Calculated properties

Crystal & Symmetry & System & Functional & Remark & Result \\
\hline
TaSi$_7$C$_8$ & Cm, No. 8 & Si$_{\mathrm{C}}$ (q = 0) (site 2 of 8), 32-atom supercell & DFT (r2SCAN) & - & density of states within about 0.4 eV of the Fermi level 0.096 states/eV per atom \\
Au$_3$Ca$_4$Sb & I4/mmm, No. 139 & V$_{\mathrm{Ca}}$ (q = 0), relative to the pure elements, supercell of 32 atoms & DFT (r2SCAN) & doubtful & defect formation energy 1.96 eV \\
perovskite SrHfS3 & Pnma & (100) surface, 10.6 Å film & hybrid DFT (HSE06) & - & ionization potential 6.67 eV \\
(100) Bi$_2$Ag$_2$Ba surface & P4/nmm, No. 129 & 9.9 Å thin film & HSE12s & - & work function 3.96 eV \\